r²SCAN predicts that Ca₂AlC₄ (I4/mmm) has a V/N of 14.2 A^3/atom.

PBEsol predicts that ScTiPt2 (P4/mmm) has a V/N of 16.4 A^3/atom.

optPBE-vdW predicts that Nb₃Cr (P4/mmm) has a V/N of 16.5 A^3/atom.

r²SCAN gives tin monocarbide (SnC) (P4₂/mnm) a V/N of 16.9 A^3/atom.